| crystal | symmetry | functional | remark | result |
|---|---|---|---|---|
| La2NiIrGe4 | Amm2 | DFT-r2SCAN | - | L* 73; a* (CIELAB colour) 2; CIELAB b* 4; CIELAB chroma C* 5 |
| Ca2Ni12As7 | P-6 | DFT-r2SCAN | metallic, and in good metals electrons carry most of the heat | electronic thermal conductivity at 300 K from the Wiedemann–Franz law (PBEsol) 8.4 W/(m K); ratio of bulk to shear moduli (K/G) 3.19; longitudinal elastic wave velocity (v_l) 5.17 km s⁻¹; shear-wave speed c_s 2.43 km s⁻¹; average sound speed v_avg 2.74 km s⁻¹; Debye temperature 341 K; κ_L,min 0.98 W/(m K) |